crystal, symmetry, system, method, remark, result
HfSiO4, I4_1/amd, hydrogen-hydrogen pair (H_i–H_i), DFT-HSE06, -, "binding energy ((H_i-H_i)^•• from H_i^• + H_i^•, positive if bound) -0.25 eV; binding energy ((H_i-H_i)^× from H_i′ + H_i^•, positive if bound) 1.54 eV; binding energy ((H_i-H_i)′′ from H_i′ + H_i′, positive if bound) 0.03 eV"
diamond cubic Si, Fd-3m, Sn on Si's site next to interstitial Cl, DFT-HSE06, -, "binding energy (EF at the CBM, positive if bound) -0.12 eV; binding energy (neutral pair from neutral constituents, positive if bound) -0.12 eV"
β-Si3N4, P63/m, Hf on Si's site next to Si on N's site, DFT-r2SCAN, some electrons of Hf_Si–Si_N(-3) may be the host's own; some electrons of Hf_Si(-2) may be the host's own, "binding energy ((Hf_Si-Si_N)′′′ from Hf_Si′′ + Si_N′, positive if bound) -0.06 eV"
sapphire (Al2O3), -, fluorine-titanium pair (FO–TiAl), DFT-HSE06, -, "binding energy ((F_O-Ti_Al)^•• from F_O^• + Ti_Al^•, positive if bound) -0.52 eV; binding energy ((F_O-Ti_Al)^• from F_O^• + Ti_Al^×, positive if bound) 0.08 eV; binding energy ((F_O-Ti_Al)^× from F_O^• + Ti_Al′, positive if bound) 0.84 eV; binding energy ((F_O-Ti_Al)′′ from F_O′ + Ti_Al′, positive if bound) 0.83 eV"